Task: estimate the r2SCAN+SOC result for Hf<sub>2</sub>Ga<sub>2</sub>Al (P4/mbm).
Answer: electronic DOS in a window of about ±0.4 eV centered on the Fermi energy 0.413 states/eV per atom

Task: estimate the PBEsol result for K<sub>2</sub>Rb<sub>3</sub>AuO<sub>2</sub>Te (Pmm2).
Answer: shear sound speed (polycrystalline) 1.613 km s⁻¹ and Θ<sub>D</sub> (elastic) 169.8 K

Q: What does MS0 give for Mg<sub>7</sub>In<sub>2</sub>Ga<sub>2</sub> (C2/m)?
A: The electronic DOS in a window of about ±0.4 eV centered on the Fermi energy is 0.344 states/eV per atom.

Q: What does r2SCAN give for the Na<sub>2</sub>AgAuTe<sub>2</sub> (11-20) surface (P-6m2) (7.0 Å thick layer)?
A: The calculated energy gap is 1.79 eV.

Q: What does PBEsol give for RuCo2Rh3Al6 (Pmm2)?
A: The shear sound speed (polycrystalline) is 4.014 km s⁻¹ and the Θ<sub>D</sub> (elastic) is 571.3 K.

Q: What does mBEEF give for a neutral Pt-site vacancy (v<sub>Pt</sub>) in VPtGa (Cmcm) (cell size N<sub>atoms</sub> = 24)?
A: The electronic DOS in a window of about ±0.4 eV centered on the Fermi energy is 0.612 states/eV per atom, the cell spin magnetic moment is 0.000 μB and the largest atomic spin magnetic moment is 2.138 μB.

Task: estimate the r2SCAN+rVV10 result for a neutral In-site vacancy (VIn) in ordered In<sub>0.2</sub>Ga<sub>0.6</sub>Al<sub>0.2</sub>N (Imm2) (50-atom cell, chemical potentials of the pure elements).
Answer: formation enthalpy 5.72 eV

Task: estimate the HSE06 result for GdAlH6 (R-3m).
Answer: total magnetic moment per atom 0.88 Bohr magnetons per atom

Task: estimate the HSE06 result for Cu substituting for Cd (next to 3 S and 1 Se) in MgCd3S3Se (P1) (1 in 12).
Answer: a-axis lattice constant 4.172 Å, b-axis lattice constant 7.086 Å, cell length c 7.224 Å, mean dopant–neighbour distance over the 4 closest atoms 2.360 Å and relative change in volume per atom -2.018 %

Task: estimate the BEEF-vdW result for the FrLiMgTe<sub>2</sub> (100) surface (I-4m2) (11.5 Å thick layer) (remark: doubtful: it includes the strain energy of another functional's geometry).
Answer: surface energy γ 0.45 J/m^2

Q: What does optB88-vdW give for CeNi<sub>2</sub>Al<sub>3</sub> (P6/mmm)?
A: The electronic DOS in a window of about ±0.4 eV centered on the Fermi energy is 1.624 states/eV per atom.

Task: estimate the r2SCAN result for La<sub>5</sub>YIn<sub>6</sub> (Immm).
Answer: a-axis lattice constant 5.547 Å, b-axis lattice constant 7.824 Å, cell length c 16.67 Å, density ρ 6.759 g cm⁻³, average nearest-neighbor distance ⟨d<sub>NN</sub>⟩ 3.321 Å and minimum interatomic distance 3.261 Å